Task: estimate the r2SCAN+SOC result for AsNb₂P₃Ta₂ (Cm).
Answer: excess enthalpy over a mechanical mixture of Cm Nb₄AsP₃ and Cm Ta₄AsP₃ 0.626 meV atom⁻¹